Compound; Case; Functional; Remark; Stable charge with the Fermi level at the VBM of amorphous InGaZnO4 [e]; Stable charge with the Fermi level at the CBM of amorphous InGaZnO4 [e]
substitutional carbon (C_O) with additional hydrogen near the a-Al2O3/a-InGaZnO4 heterointerface; 3.5 Å into the amorphous InGaZnO4 from interface 2; TASK; "one site in one model; shallow levels aren't counted; the passivant doesn't stay bonded at the defect; includes a wider rearrangement of the stack"; 7; 1
N-for-O substitution with extra H near the interface of a-SiO2 capping a-InGaZnO4 (model 2); 3.5 Å into the amorphous InGaZnO4 from interface 2; HSE06; "one site in one model; shallow levels aren't counted; the passivant doesn't stay bonded at the defect; includes a wider rearrangement of the stack; a more oxidized form may be more stable; a charge that is stable in HSE06 wasn't tried in r2SCAN; its depth differs with its charge"; 6; 0.00
interstitial-type O defect near the boundary of non-crystalline HfO2 on non-crystalline InGaZnO4; 5.5 Å into the amorphous HfO2 from interface 2, bonded to 2 Hf + 1 O at charge +2, bonded to 3 Hf at charge -2; HSE06; "one site in one model; shallow levels aren't counted; the defect moves or rebonds away from this site"; 2; -2